DFT-HSE06 predicts that Ni substituting for Sc in wolframite-type ScNbO4 [P2/c] (1 in 4) has a lattice constant a of 4.745 Å, a lattice constant b of 5.657 Å, a lattice constant c of 5.058 Å, a mean distance from the doped site to its 6 nearest neighbours of 2.023 Å and a change in volume per atom of -2.106 %. DFT-r2SCAN predicts that CuRh<sub>4</sub>Zr<sub>5</sub> [P4/mmm] has a density of states within about 0.2 eV of the Fermi level of 0.837 states/eV per atom. DFT-HSE06 predicts that a (0 1 0)-oriented AlIn<sub>4</sub>P<sub>2</sub>Sb<sub>3</sub> surface [Imm2] (film 8.8 angstroms in thickness) has an electron affinity of 3.87 eV. DFT-PBEsol gives Sr8N4O [F-43m] a mean electron effective mass of 0.71 electron masses. DFT-HSE06 predicts that vanadium substituting for zirconium in AlInZr<sub>6</sub> [Pm-3] (1 of 24 replaced) has a spin polarisation near the Fermi level of 6.35 %, a net spin moment of the cell of 3.013 μB and a largest spin moment on one atom of 2.272 μB. HSE06+D3 predicts that Ga<sub>6</sub>InAlTe<sub>6</sub>S<sub>2</sub> [Cm] has a calculated band gap of 1.34 eV. DFT-r2SCAN gives Ga<sub>2</sub>ZnMgBa [I-4m2] a lattice constant a of 4.580 Å, a lattice constant c of 11.29 Å, a density of 5.138 g/cm³, a mean distance to the nearest neighbour of 2.845 Å and a shortest distance between two atoms of 2.621 Å. DFT-r2SCAN gives a (1 1 0)-oriented InNiY<sub>2</sub> surface [P4/mmm] (film 12.0 angstroms in thickness) a mean distance to the nearest neighbour of 2.897 Å, a distance between the film's outermost nuclei of 9.784 Å and a shortest distance between two atoms of 2.647 Å. DFT-PBEsol gives the (110) surface of Hf4CN [I41md] (10.7 Å film) a calculated band gap of 0.00 eV. OFR2 predicts that arsenic substituting for germanium (site 3 of 3) in Si<sub>6</sub>Ge<sub>5</sub>Sn [P-4m2] (1 of 20 replaced) (remark: doubtful: it includes the strain energy of another functional's geometry) has a substitution energy of 0.40 eV. DFT-HSE06 predicts that a neutral silicon vacancy (site 3 of 7) in Ni<sub>7</sub>PdGeSi<sub>7</sub> [Pm] (32-atom supercell, referenced to the pure elements) (remark: doubtful: it includes the strain energy of another functional's geometry) has a formation energy of 1.90 eV. r2SCAN+D3(BJ) gives Mo<sub>2</sub>VTaO<sub>11</sub> [R3m] (remark: doubtful) a hole mass (harmonic mean over directions) of 2.492 m_e. PET-OMat-S (machine-learned potential) predicts that Bi<sub>2</sub>La<sub>8</sub>SbAs<sub>3</sub>Te<sub>2</sub> [P-1] has a bulk modulus of 56 GPa. HISS predicts that a (1 1 0)-oriented Ru<sub>3</sub>Ti<sub>5</sub> surface [P4/mmm] (film 8.6 angstroms in thickness) has a work function of 4.49 eV. DFT-r2SCAN gives a sheet of MoTe2 an ionization potential of 5.05 eV. Hartree-Fock predicts that Zn<sub>3</sub>MgCdO<sub>5</sub> [P1] has a median energy of the optical transitions of 19.59 eV.